Simulation summary

r²SCAN run on silver antimonate (space group Pn-3, #201) finished: bulk modulus = 98 GPa
r²SCAN run on titanium niobium sulfide (TiNbS3) (space group R-3, #148) finished: shear modulus = 52 GPa, tensile modulus = 130 GPa
r2SCAN+rVV10 run on α-lead(IV) oxide finished: theoretical energy band gap = 0.00 eV [experiment: PbO2 (β, P42/mnm): optical gap = 1.7 eV]
r²SCAN run on potassium phosphide (KP3) (space group P1, #1) finished: formation enthalpy = -0.42 eV/atom
r2SCAN+rVV10 run on hafnium tin tantalum sulfide (HfSn4Ta3S8) (space group P63/mmc, #194) finished: bulk modulus = 80 GPa
r2SCAN+U run on P2-NaCoO2 (space group P63/mmc) finished: volume = 9.3 A^3/atom
r²SCAN run on BeSiP2 (space group C222, #21) finished: crystal density = 2.46 g/cm^3, E_hull (compound itself excluded from the hull) = -151 meV/atom, atomisation energy per atom = 4.26 eV/atom
r²SCAN run on SrCaPbZr3O9 (space group Pnma, #62) finished: magnetic moment = 0.00 Bohr magnetons per atom
r2SCAN+rVV10 run on CsNaY3(O2)F9 (space group Amm2), (011) surface (remark: may be polar) finished: surface energy per unit area = 0.79 J/m²
r²SCAN run on lithium strontium aluminum antimonide (LiSrAlSb2) (space group P3m1, #156) finished: shear modulus = 26 GPa, tensile modulus = 65 GPa
r²SCAN run on Ba4Ca2LaAgHf8O24 (space group Pm, #6), temperature: 300 finished: lattice thermal conductivity κL in the c direction at 300 K from the phonon BTE with the r2SCAN functional = 1.86 W/mK
HSE run on Al2TiO5 (space group Pbam) finished: magnetic moment = 0.00 Bohr magnetons per atom